Crystal  Theory  Ideal work of separation (W$_{sep}$) [J/m^2]  min(W$_{sep}$, 2γ_metal) [J/m^2]  Contact angle [°]  Interfacial spacing d [Å]
Ir(001) in contact with B-ended VB$_2$(0001) (aluminium diboride structure)  r2SCAN+rVV10  5.31  5.31  60  1.90